GaAlPSb in P3m1, +3.38% shear strain between [0001] and [11-20] by DFT-r2SCAN → lowest optical-branch frequency at the BZ center (negative for an imaginary mode) 56.48 cm⁻¹
Hf2CSe in P63/mmc by DFT-r2SCAN → elastic stiffness c33 335.5 GPa, elastic stiffness c44 136.0 GPa, VRH Poisson's ratio 0.213, polycrystalline longitudinal sound velocity 5.332 km/s, vt (polycrystal) 3.219 km/s, Debye temperature from elastic wave velocities 422.4 K